First-principles data

We ran DFT-r2SCAN on Pb on the Ga site in CuAu-ordered Ga₀.₅Al₀.₅As (alloy with ordered site occupancies) and found that its nearest-neighbour Pb–As distance, charge state -1 is 2.79 Å and its displacement of Pb from the lattice site in charge state -1 is 0.40 Å.